InGaZnO4 (amorphous, quench rate = 270 K/ps), Ga atom (bonded to 4 O; 3.21 Å from the defect) at interstitial H (charge +1; as a hydroxyl; nearest metals Zn at 2.6 Å, In at 2.6 Å, In at 2.7 Å, Zn at 2.9 Å and Ga at 3.2 Å) by DFT-r2SCAN (remark: not checked against measurements; a learned potential made the glass; includes a lasting rearrangement of the glass; without the cell's charged background, about 0.2 eV higher per unit of positive charge; with the core hole its sign may differ) => Ga 1s binding energy shift in the initial-state approximation, relative to the Ga mean in the pristine film 0.29 eV, defect-induced initial-state shift in the Ga 1s binding energy of the same atom 0.06 eV
amorphous Ga-Zn oxide (Ga:Zn = 1:1), Ga atom (bonded to 4 O; 3.57 Å from the defect) at interstitial H (charge -1; as H on metal; nearest metals Ga at 1.5 Å, Zn at 2.8 Å, Zn at 2.9 Å, Ga at 3.1 Å and Ga at 3.2 Å) by DFT-r2SCAN (remark: not checked against measurements; a learned potential made the glass; usually not the lowest form at this charge; without the cell's charged background, about 0.2 eV higher per unit of positive charge; with the core hole its sign may differ) => Ga 1s binding energy shift in the initial-state approximation, relative to the Ga mean in the pristine film -0.22 eV, defect-induced initial-state shift in the Ga 1s binding energy of the same atom -0.04 eV
amorphous Ga-Zn oxide (Ga:Zn = 1:2), Ga atom (bonded to 4 O; 3.97 Å from the defect) at an O vacancy (charge 0; the missing O was bonded to 1 Ga and 2 Zn; nearest metals Zn at 1.3 Å, Ga at 1.6 Å, Zn at 2.2 Å, Zn at 3.4 Å and Ga at 3.4 Å) by DFT-r2SCAN (remark: not checked against measurements; a learned potential made the glass; with the core hole its sign may differ) => Ga 1s binding energy shift in the initial-state approximation, relative to the Ga mean in the pristine film 0.18 eV, defect-induced initial-state shift in the Ga 1s binding energy of the same atom -0.05 eV
amorphous GaZnO_x (Ga/Zn = 2/1), Ga atom (bonded to 4 O; 3.08 Å from the defect) at interstitial H (charge -1; as H on metal; nearest metals Ga at 1.7 Å, Zn at 1.8 Å, Ga at 2.2 Å, Zn at 3.0 Å and Ga at 3.1 Å) by DFT-r2SCAN (remark: not checked against measurements; a learned potential made the glass; usually not the lowest form at this charge; without the cell's charged background, about 0.2 eV higher per unit of positive charge; with the core hole its sign may differ) => Ga 1s binding energy shift in the initial-state approximation, relative to the Ga mean in the pristine film -0.04 eV, defect-induced initial-state shift in the Ga 1s binding energy of the same atom -0.15 eV
amorphous In-Ga oxide (In:Ga = 1:5), Ga atom (bonded to 5 O; 3.92 Å from the defect) at an O vacancy (charge +2; the missing O was bonded to 1 In and 2 Ga; nearest metals Ga at 2.1 Å, Ga at 2.4 Å, In at 2.5 Å, Ga at 3.6 Å and Ga at 3.6 Å) by DFT-r2SCAN (remark: not checked against measurements; a learned potential made the glass; includes a lasting rearrangement of the glass; without the cell's charged background, about 0.2 eV higher per unit of positive charge; with the core hole its sign may differ) => Ga 1s binding energy shift in the initial-state approximation, relative to the Ga mean in the pristine film -0.30 eV, defect-induced initial-state shift in the Ga 1s binding energy of the same atom -0.32 eV
amorphous InGaO_x (In/Ga = 2/1), Ga atom (bonded to 5 O; to 4 O without the defect; 3.54 Å from the defect) at an O vacancy with one H 2.6 Å away (charge -1; as H on metal; the missing O was bonded to 3 In and 1 Ga; the metals nearest to the vacant site are In at 1.7 Å, Ga at 2.2 Å, In at 2.2 Å, Ga at 2.5 Å and Ga at 3.5 Å) by DFT-r2SCAN (remark: not checked against measurements; a learned potential made the glass; metals trap two of the electrons, and in HSE06 such forms are almost never as stable as charge +1; without the cell's charged background, about 0.2 eV higher per unit of positive charge; with the core hole its sign may differ) => Ga 1s binding energy shift in the initial-state approximation, relative to the Ga mean in the pristine film 0.34 eV, defect-induced initial-state shift in the Ga 1s binding energy of the same atom 0.08 eV
amorphous In-Ga oxide (In:Ga = 1:2), Ga atom (bonded to 4 O; 3.50 Å from the defect) (the lower in shift of 2 such) at an O vacancy holding two H (charge +2; as one H on metal and a hydroxyl; the missing O was bonded to 2 In and 1 Ga; nearest metals Ga at 1.9 Å, In at 2.7 Å, Ga at 3.0 Å, Ga at 3.2 Å and In at 3.4 Å) by DFT-r2SCAN (remark: not checked against measurements; a learned potential made the glass; without the cell's charged background, about 0.2 eV higher per unit of positive charge; with the core hole its sign may differ) => Ga 1s binding energy shift in the initial-state approximation, relative to the Ga mean in the pristine film -0.25 eV, defect-induced initial-state shift in the Ga 1s binding energy of the same atom 0.20 eV
amorphous In-Ga-Zn oxide (In:Ga:Zn = 1:4:1), Ga atom (bonded to 5 O; 2.99 Å from the defect) at an O vacancy holding one H (charge -1; as H on metal; the missing O was bonded to 3 Ga and 1 Zn; nearest metals Ga at 1.5 Å, Ga at 1.8 Å, Zn at 2.2 Å, Ga at 2.4 Å and Zn at 3.4 Å) by DFT-r2SCAN (remark: not checked against measurements; a learned potential made the glass; it may ionize in a larger cell; metals trap two of the electrons, and in HSE06 such forms are almost never as stable as charge +1; without the cell's charged background, about 0.2 eV higher per unit of positive charge; with the core hole its sign may differ) => Ga 1s binding energy shift in the initial-state approximation, relative to the Ga mean in the pristine film -0.12 eV, defect-induced initial-state shift in the Ga 1s binding energy of the same atom -0.14 eV
amorphous GaZnO_x (Ga/Zn = 5/1), Ga atom (with a share of the trapped electrons; neighbours O at 1.87, 1.89 and 1.95 Å; nearest metal Ga at 2.43 Å; 1.6 Å from the defect) at an O vacancy holding one H (charge -1; as H on metal; the missing O was bonded to 3 Ga and 1 Zn; nearest metals Ga at 1.6 Å, Ga at 1.7 Å, Ga at 2.3 Å, Zn at 2.6 Å and Ga at 3.4 Å) by DFT-r2SCAN (remark: not checked against measurements; a learned potential made the glass; metals trap two of the electrons; without the cell's charged background, about 0.2 eV higher per unit of positive charge; with the core hole its sign may differ) => Ga 1s binding energy shift in the initial-state approximation, relative to the Ga mean in the pristine film -0.28 eV, defect-induced initial-state shift in the Ga 1s binding energy of the same atom -0.27 eV